Simulation summary

monoclinic Zn2Mg2SiGeO8 (Cm, #8), at a pressure of 12 GPa / rigid-ion Morse (force field) / volume 9.9 Å³/atom
CoPtNi2Si4 (I4mm), +2.4% biaxial strain in the (001) plane / LDA (VWN) / calculated band gap 0.00 eV
monoclinic Cr2Sc2CSi2 (C2/m, #12) / r²SCAN / lattice constant a 10.29 Å / lattice constant b 3.499 Å / lattice constant c 6.702 Å / density 4.374 g/cm³ / mean distance to the nearest neighbour 2.159 Å / β of the conventional cell 124.5 °
monoclinic TiZrHf2N4 (C2/m, #12), +1% strain applied along the [100] axis / MACE-MPA-0 (machine-learned potential) / energy relative to the unstrained cell 1.082 meV/atom / uniaxial stress, positive in tension 3.052 GPa
tetragonal Ag3LiSc4 (P4/mmm, #123) / HSE06 / bulk modulus 63 GPa
Mn3Cr5Fe3Si5 (R3m), -1.5% biaxial strain in the (0001) plane / PBEsol (remark: doubtful) / volume 10.8 Å³/atom
BiSbTe (Pnma) / PBEsol / bulk modulus 32 GPa
Cs2CdPbO4 (P1) / HSE06 / calculated band gap 1.94 eV
tetragonal MnCu2GeS4 (I-42m, #121) / r²SCAN / volume 19.0 Å³/atom
InAl4Sb2As3 (I-4m2) / LDA / lowest optical phonon at the zone centre (negative if imaginary) 50.94 cm⁻¹
trigonal CoIrRu (P3m1, #156) / PET-OMat-S (machine-learned potential) / elastic constant C44 114.4 GPa / Poisson's ratio (Hill average) 0.257 / longitudinal speed of sound in a polycrystal 5.411 km/s / transverse speed of sound in a polycrystal 3.095 km/s / elastic Debye temperature 433.2 K
orthorhombic ZnMg5 (Amm2, #38), ε_biax = +1% in the (100) plane / r²SCAN / volume 21.1 Å³/atom
cubic AlNiCo2 (Fm-3m, #225), -1.6% strain applied along the [111] axis / SCAN / density of states within about 0.2 eV of the Fermi level 0.309 states/eV per atom / mean Fermi velocity 5.247 10⁵ m/s / spin polarisation near the Fermi level 26.20 % / largest spin moment on one atom 1.238 μB
M-fergusonite NbLuO4, (001) biaxial strain, ε_∥ = +4.5%, ε_⊥ = 0 / PBEsol / onset of strong absorption (10 per μm) 4.196 eV / reflectance at 589 nm 15.91 % / refractive index at 589 nm 2.327 / extinction coefficient at 589 nm 0.000 / refractive index at 193 nm 2.569 / extinction coefficient at 193 nm 0.929
monoclinic La2CaBa3N4 (Pm, #6), at a pressure of 6 GPa / PET-OMAD-S (machine-learned potential) / volume 21.8 Å³/atom
orthorhombic HfBa2OS3 (Immm, #71) / rSCAN (remark: doubtful: it includes the strain energy of another functional's geometry) / energy of formation -2.58 eV/atom
μ-Nb6Co7 (R-3m), at 10 GPa / r²SCAN / change in volume -6.426 %
rhombohedral ZnPd2Y (R-3m, #166) / rMS-RPBEl / volume 18.8 Å³/atom
monoclinic Cu2Ni8Fe (C2/m, #12) / r²SCAN / density of states within about 0.4 eV of the Fermi level 0.852 states/eV per atom / spin polarisation near the Fermi level -64.50 % / largest spin moment on one atom 3.082 μB
Mo2Au (I4/mmm), at 5 GPa / r²SCAN / density of states within about 0.2 eV of the Fermi level 0.658 states/eV per atom / mean Fermi velocity 5.826 10⁵ m/s
orthorhombic Cd3Mg2S4Se (Imm2, #44) / HSE06 / volume 25.0 Å³/atom
CsCl-type BaSe / HSE06 / mean electron mass 0.35 m_e
rhombohedral In2Zn3Se6 (R3, #146), +1.5% strain applied along the [11-20] axis / HSE06 / volume 26.2 Å³/atom
rhombohedral NpO2F2 (R-3m, #166), +3% strain applied along the [11-20] axis / rVV10 / volume 15.6 Å³/atom